HSE06 + one-dimensional multiphonon theory predicts that interstitial Ir in wurtzite GaN (space group P63mc) (net spin 0 μB at charge +3 and 1 μB at charge +2, in a metastable form at charge +2) (remark: one charge is never the lowest (negative U); the carrier changes its orbital on the way; from an extrapolated curve; other routes probably dominate; such values missed their lab check badly, and real capture can be far faster) has an electron capture cross-section σn at 300 K via direct multiphonon emission, defect charge q = +3 before capture of 9.4e-16 cm², an electron capture cross-section σn at 150 K via direct multiphonon emission, defect charge q = +3 before capture of 1.1e-15 cm², an electron capture cross-section σn at 450 K via direct multiphonon emission, defect charge q = +3 before capture of 9.1e-16 cm², an electron capture coefficient Cn at 300 K by direct multiphonon capture, initial charge state +3 of 2.4e-08 cm³/s and a thermal activation energy of σn near 300 K, electron capture at q = +3 of 0.00 eV.
r2SCAN meta-GGA predicts that cobalt disilicide (space group Fm-3m) (fluorite-type structure, under a constant hydrostatic pressure of 4 GPa, in tension along [100], other stresses relaxed, stress and strain counted from the hydrostatic state) (remark: run without spin, though a magnetic state lies lower at the highest stress; past the first instability in r2SCAN) has a transverse strain perpendicular to the loading direction and to [010] at 15% tensile strain of -4.9 %, a transverse strain perpendicular to the loading direction and to [010] at 17.5% tensile strain of -5.6 %, a transverse strain perpendicular to the loading direction and to [010] at 20% tensile strain of -6.2 %, a transverse strain perpendicular to the loading direction and to [010] at 22.5% tensile strain of -6.7 %, a transverse strain perpendicular to the loading direction and to [010] at 25% tensile strain of -7.1 % and a transverse strain perpendicular to the loading direction and to [010] at 27.5% tensile strain of -7.5 %.
LAK with a full core hole on r2SCAN geometries predicts that an O atom (neighbours In at 2.06 Å (which has 5 O), In at 2.08 Å (6 O), In at 2.10 Å (6 O)) in amorphous oxide with a metal composition of In:Ga:Zn = 3:1:2 (defect-free, quenched sample 4, rearranged to a lower form, 1 eV broadening, energy scale calibrated to ZnO's measured peak) (remark: not checked against measurements; a learned potential made the glass) has an absolute height of the 1st of 3 peaks in the oxygen K-edge absorption spectrum of 0.80 Mb, a X-ray absorption cross-section σ at the 2nd of 3 O K-edge peaks of 0.92 Mb and a σ_abs at the 3rd of 3 O K-edge peaks of 0.30 Mb.
ωB97M-V/SMD//B3LYP-D4 gives the solution reaction HBr + Ge(OH)3(OGe(OH)3) → GeBr(OH)3 + Ge(OH)4 (solvent: water) (undissociated molecules at 1 mol/L in pure water, no explicit solvent) (remark: checked against only a few measurements) a ΔG of reaction (25 °C) of -37.4 kJ mol⁻¹ and an Eel(products) − Eel(reactants) of -34.1 kJ mol⁻¹.
HSE06 hybrid DFT predicts that an O atom (bonded to 3 Al at 1.77 to 2.08 Å; 3.0 Å from the defect's centre; 3.4 Å into the amorphous Al2O3 from the interface at the Ga face (0001) of GaN) at an O vacancy (charge +2; 0.8 Å into the amorphous Al2O3 from the interface at the Ga face (0001) of GaN) in a stack of Al2O3/GaN(0001) (remark: one small model of the interface; the glass has partly ordered; includes a wider rearrangement of the stack) has a ground-state O partial charge from intrinsic atomic orbitals of -0.88 e.
transition-state theory on RPBE with rev-vdW-DF2's prefactor predicts that a single Sn atom adsorbed on the bare Ta-terminated θ-TaN(0001) surface (remark: the same calculation in r2SCAN+rVV10 missed its lab check on barriers; only a scale, as the barrier is under 3 kT) has a Γ_hop per path in the easiest direction at 400 °C of 1.3e+11 s⁻¹.
r2SCAN+rVV10 gives the removal of one surface atom as AgCl(g) on initially bare Ag(100), after adsorbing 6.0 Cl per nm² (1.33 nm² cell) (remark: not checked against measurements; an upper bound) an energy required for removal at the least strongly held site found, any ligands being taken from the surface of 3.62 eV.
rev-vdW-DF2 predicts that WOF3 (space group P212121) (remark: open d shells are described poorly without a U) has a minimum F-F distance of 2.595 Å, a shortest fluorine-oxygen distance of 2.697 Å, a shortest fluorine-tungsten distance of 1.863 Å, a minimum O-O distance of 2.784 Å and a shortest oxygen-tungsten distance of 1.841 Å.
r2SCAN+rVV10 predicts that the reaction CH3* + H* → CH4(g) (recombinative desorption) at two bonded surface atoms (Ga-CH3 and As-H) on otherwise clean (110)-oriented GaAs surface (1.35 nm² cell) has a Bader charge of reacting As (TS) of -0.57 e, a Bader charge of reacting Ga (TS) of 0.87 e, a Bader charge of reacting H (TS) of 0.00 e and a Bader charge of reacting C (TS) of -0.39 e.
r2SCAN + T-matrix and Boltzmann transport predicts that F at the P position in indium phosphide (neutral, F relaxed off the site, like an interstitial beside a vacancy, 1e20 defects/cm³) (remark: this method missed its lab check; rough, as an atom is too loosely held to be harmonic) has a mode-averaged phonon-defect scattering rate at ν = 0.5 THz of 0.37 ns⁻¹, a mode-averaged phonon-defect scattering rate at ν = 1 THz of 17 ns⁻¹, a mode-averaged phonon-defect scattering rate at ν = 1.5 THz of 75 ns⁻¹, a mode-averaged phonon-defect scattering rate at ν = 2 THz of 62 ns⁻¹ and a mode-averaged phonon-defect scattering rate at ν = 3 THz of 95 ns⁻¹.
transition-state theory on HSE06-D3(BJ)//r2SCAN+rVV10 gives the reaction O-InMe2* + NH3 → O-InMe(NH2)* + CH4 (co-reactant's ligand exchange; following O-H* + InMe3 → O-InMe2* + CH4; the grafted In is bonded to one O and one OH of the surface) on low-cristobalite SiO2(101) with 4.9 single silanol groups per square nanometre (1.63 nm² cell) (remark: r2SCAN+rVV10 missed its lab check on barriers) a log₁₀ of the first-order rate constant for reaction from the adsorbed state, in s⁻¹, at 400 °C of 3.4.
r2SCAN meta-GGA predicts that C on N's site next to Ge on Al's site in wurtzite AlN (space group P63mc) (in its lowest form at each charge) (remark: not checked against measurements) has a trap level Et − Ev (+1/0) of 0.46 eV, a ∂(ε(+1/0) − E_VBM)/∂P of -1 meV/GPa and a pressure dependence of the (+1/0) level depth below EC, d(EC − ET)/dP of 43 meV/GPa.
r2SCAN+rVV10//rev-vdW-DF2 predicts that TiHCpCl2 adsorbed on Al-terminated γ-TiAl(110) (remark: the same calculation in rev-vdW-DF2 missed its lab check; the energy of spin polarization is rev-vdW-DF2's; the slab's lower magnetic state isn't used) has an E_f (vs. Ti(s), CH4(g), HCl(g), H2(g)) of 0.73 eV.
optB88-vdW//rev-vdW-DF2 predicts that the reaction cyclo[C(CCH)CCHCHCH]* → cyclo[C(C)CCHCHCH]* + CH* on Ni/Si-terminated NiSi(111) (remark: not checked against measurements; the surface itself rearranges) has a reaction energy with each species adsorbed separately of 0.52 eV.
rev-vdW-DF2//r2SCAN+rVV10 gives the reaction [C2H3O]* + Ru(EtCp)2 → EtCp* + [C2H3O]Ru(EtCp)* (Ru(EtCp)2 = bis(ethylcyclopentadienyl)ruthenium) at a full inhibitor layer of acetic acid (bound by AcOH → C2H3O* + O* + ½ H2; 3.9 per nm²) on pristine Mo(110) (1.54 nm² cell) (remark: not checked against measurements; an unconfirmed saddle; its electronic state is in doubt) a transition-state level, with the zero of energy at the separated reactants of 2.38 eV and an activation energy from the adsorbed state of 3.26 eV.
PBE0-D3(BJ) on r2SCAN+rVV10 geometries gives the reaction Si-Si + H2 → Si-H + H-Si of one molecule with one Si-Si bond in hydrogenated amorphous silicon, with 10% H (modelled as H12Si108) (at one 2.33 Å bond picked as typical, with the attacked Si bonded to 4 Si, and the leaving Si to 4 Si at angles of 89°, 111° and 134° to the bond) (remark: a learned potential made the glass) a calculated electronic gap of the cell at k = 0 before the gas molecule enters of 2.33 eV, a calculated Γ-point band gap of the supercell in the pre-reaction complex of 2.33 eV, a calculated E_LUMO − E_HOMO at Γ for the TS cell of 2.17 eV and a calculated zone-centre energy gap of the cell at the product geometry of 2.37 eV.
r2SCAN+rVV10 gives the removal of one surface atom as GeF(g) on initially bare Si0.5Ge0.5(100), with buckled dimers (p(2×2)), after adsorbing 13.1 F per nm² (1.23 nm² cell) (remark: not checked against measurements; a rebuilt layer, which a real surface needn't reach; an upper bound; one random arrangement of the alloy) an energy required for removal at the least strongly held site found, any ligands being taken from the surface of 3.80 eV.
binary-encounter-Bethe (BEB) theory on Hartree-Fock orbitals with an ωB97M-V threshold predicts that gaseous Hf(SiH3)4 (name: tetrakis(silyl)hafnium) (remark: not checked against measurements; Hartree-Fock's electronic state may differ from DFT's) has a Maxwellian electron-impact ionization rate coefficient at Te = 2 eV of 1.1e-15 m³/s, a Maxwellian electron-impact ionization rate coefficient at Te = 3 eV of 7.7e-15 m³/s, a Maxwellian electron-impact ionization rate coefficient at Te = 5 eV of 4.4e-14 m³/s and a Maxwellian electron-impact ionization rate coefficient at Te = 10 eV of 2e-13 m³/s.
rev-vdW-DF2 gives the surface reaction Ir(CH2CHCH2)3(ads) + H(ads) → Ir(CH2CHCH2)2(ads) + CH3CHCH2(ads) on Ir(111) (remark: this method puts whole depositions too far uphill) a reaction energy with each species adsorbed separately of -2.79 eV.
HSE06 on r2SCAN geometries predicts that a Zn atom (bonded to 4 O; 3.97 Å from the defect) at interstitial H (charge -1; as H on metal; nearest metals Zn at 1.6 Å, Zn at 1.7 Å, Ga at 2.3 Å, Zn at 2.8 Å and In at 3.1 Å) in amorphous In-Ga-Zn oxide (In:Ga:Zn = 1:3:6) (remark: such values missed their lab check; a learned potential made the glass; usually not the lowest form at this charge) has a ⁶⁷Zn NQCC (C_Q) of -27.4 MHz.
PBEsol on r2SCAN geometries predicts that the model's 3 Ta atoms bonded to seven O in the amorphous Ta2O5 in a stack of TiN(001)–amorphous Ta2O5–TiN(001) junction with O added at an areal density of 5.2 nm⁻² (remark: atoms' shifts narrowly missed their lab check; one small model of the interface; the shift's zero is unsure by a few tenths of an eV) has an average initial-state Ta 4f core-level shift relative to the mean line in amorphous Ta2O5 3 to 5.5 Å from the metal of 0.48 eV, a minimum initial-state Ta 4f core-level shift relative to the mean line in amorphous Ta2O5 3 to 5.5 Å from the metal of 0.42 eV and a maximum initial-state contribution to the Ta 4f binding-energy shift, measured from the mean line 3 to 5.5 Å into the amorphous Ta2O5 from the metal of 0.52 eV.
rev-vdW-DF2 predicts that a single Ir dopant replacing a host atom 2.1 Å under the Cu(111) surface has an Ir z-coordinate relative to the top atoms of the clean slab (positive towards vacuum) of -2.03 Å, an Ir displacement from the ideal lattice site of 0.03 Å, a d_min(Ir–Cu) of 2.55 Å, an Ir Bader charge of -0.55 e and a largest atomic displacement in the host lattice of 0.05 Å.
r2SCAN+rVV10 predicts that t-HfO2(100) (space group P42/nmc) between Ti-terminated TiN(111) electrodes in short circuit (8 cation planes thick, clamped to the polar phase's lattice, pseudocubic indices, fourfold axis in the plane along the polar phase's long axis, rock-salt TiN strained to fit the film, abrupt single-domain model, at the wider of its two interfaces) (remark: not checked against measurements) has a 2D density of O(film)···Ti(electrode) close contacts of 22.9 per nm², a d_min(O_film–Ti_electrode) of 2.10 Å, an average O(film)–Ti(electrode) contact distance of 2.17 Å, a 2D density of Hf(film)···Ti(electrode) close contacts of 25.5 per nm², a d_min(Hf_film–Ti_electrode) of 2.81 Å and an average Hf(film)–Ti(electrode) contact distance of 3.33 Å.
r2SCAN meta-GGA gives an In atom (bonded to 4 O; to 5 O without the defect; 2.22 Å from the defect) at an O vacancy (charge 0; the missing O was bonded to 3 In and 1 Zn; nearest metals Zn at 1.7 Å, In at 1.8 Å, In at 2.2 Å, In at 2.6 Å and Zn at 3.5 Å) in amorphous oxide with a metal composition of In:Ga:Zn = 2:1:1 (remark: not checked against measurements; a learned potential made the glass; with the core hole its sign may differ) an initial-state In 1s core-level shift (CLS) from the mean In binding energy in the defect-free film of 0.42 eV and a ΔEB(In 1s, initial state) with respect to the same site in the defect-free cell of 0.33 eV.
PBE0-D3(BJ) predicts that gaseous ZnMe(NHiPr) has a central-atom-to-ligand Zn-C distance of 1.911 Å, a central-atom-to-ligand Zn-N distance of 1.806 Å, an intrinsic atomic orbital (IAO) charge of the central Zn atom of 1.25 e and a q(Zn) of the central atom from Bader analysis of 0.93 e.
rev-vdW-DF2 on r2SCAN+rVV10 geometries gives the reaction Ti-O + H2O → Ti-OH + H-O of one molecule with one Ti-O bond in amorphous phase of TiSi2O6 (at one 1.75 Å bond picked for a low transition state, with the attacked Ti bonded to 4 O, and the leaving O to 2 Ti at an angle of 99° to the bond) (remark: not checked against measurements; a learned potential made the glass; other bonds change too; the search is unsure in glasses with a metal; counted from a lower form of the glass) a reactant complex energy with respect to the isolated molecule and the empty glass of -1.20 eV.
r2SCAN-D4/SMD//B3LYP-D4 gives H3O⁺-assisted cleavage of the Hf–N bond in Hf(OH)3-NH2 (a model cluster for the oxidized hafnium nitride surface) by HF in water (3 further explicit waters, etchant at 1 mol/L, its parts already together, a path on which the metal first binds the new group) (remark: this method missed its lab check; the change with temperature is unreliable; the metal has fewer neighbors than in many solids, so may react far more easily than its film; the metal may hold too few waters; ωB97M-V's barriers on metals are below measured ones) a log10 of the Eyring rate constant per bond (s⁻¹) at 80 °C and 1 M preassociated etchant of 5.4.
ωB97X-D3(BJ) predicts that the gas-phase ligand exchange Rh(acac)(cod) + AlH3 → RhH(cod) + AlH2(acac) (acac: acetylacetonate, cod: 1,5-cyclooctadiene) has a d(Rh-O) for the reacting bond of reactant 1 of 2.05 Å, a Rh–O Mayer bond order in the first reactant (reacting bond) of 0.70, a Hirshfeld partial charge on the Rh atom of the first reactant of 0.34 e, an Al–H bond length (reacting bond, second reactant) of 1.59 Å, a BO_Mayer(Al–H) of the reacting bond in reactant 2 of 0.95 and a Hirshfeld charge of the aluminum atom in the second reactant of 0.49 e.
HSE06 hybrid DFT predicts that a Hf substitutional in diamond (carbon) has a distance between Hf and its nearest neighbor C in the +1 charge state of 1.88 Å, a displacement of Hf from the lattice site in charge state +1 of 0.43 Å, a distance between Hf and its nearest neighbor C in the -1 charge state of 1.90 Å and a displacement of Hf from the lattice site in charge state -1 of 0.07 Å.
r2SCAN+rVV10//rev-vdW-DF2 gives the reaction O2* → 2 O* on Ru/Si-terminated CsCl-type RuSi(110) precovered with 13.4 O per nm² (0.97 nm² cell) (remark: the same calculation in rev-vdW-DF2 missed its lab check on clean surfaces' barriers; the surface itself rearranges; the layer rearranges into a lower form than its reference; the layer has a lower arrangement that the search missed; the layer rearranges into a higher form than its reference, and a lower one may exist; may include a further rebuilding of the surface; the path may rise further; only an estimate, as no saddle converged; the top lies below the separated reactants or products) a reverse barrier height, Eb,rev, from products at infinite separation on the surface of 3.94 eV.
rev-vdW-DF2 gives the reaction CH3O* → CH3* + O* on W(110) a r(C···O) of the scissile bond in the transition structure of 1.98 Å, a rigid-slab imaginary frequency at the first-order saddle point, given as a positive number of 572 cm-1, a net charge on the adsorbate at the saddle point (Bader partitioning) of -0.85 e and a ΔZPE‡ (forward) of -0.13 eV.
rev-vdW-DF2 gives CH* → C* + H* on Ru(10-15) a r(C···H) of the scissile bond in the transition structure of 1.57 Å, a rigid-slab imaginary frequency at the first-order saddle point, given as a positive number of 895 cm-1, a net charge on the adsorbate at the saddle point (Bader partitioning) of -0.71 e and a ΔZPE‡ (forward) of -0.13 eV.